{"formula": "LaMoF6", "sg": "C2/m", "xc": "r2SCAN+U", "F 2p PDOS per atom integrated over occupied states": 5.5, "F 2p-band center vs. VBM (occupied states) [eV]": -4.30}
{"formula": "ZrCuSiAs-type LaMnAsO", "sg": "P4/nmm", "xc": "DFT (r2SCAN)", "electron band mass [m_0]": 3.90}
{"formula": "monoclinic RbAmPS4", "sg": "P21/m, monoclinic", "xc": "r2SCAN+rVV10", "minimum P–S interatomic distance [angstrom]": 2.03, "minimum Am–S interatomic distance [angstrom]": 2.93, "minimum Rb–S interatomic distance [angstrom]": 3.38}
{"formula": "monoclinic Mg8Pt2In", "sg": "C2/m, monoclinic", "xc": "DFT (r2SCAN)", "11 component of the elastic stiffness tensor in Voigt notation [GPa]": 95.9, "12 component of the elastic stiffness tensor in Voigt notation [GPa]": 33.6, "13 component of the elastic stiffness tensor in Voigt notation [GPa]": 29.1, "22 component of the elastic stiffness tensor in Voigt notation [GPa]": 92.2, "23 component of the elastic stiffness tensor in Voigt notation [GPa]": 31.0, "33 component of the elastic stiffness tensor in Voigt notation [GPa]": 83.9}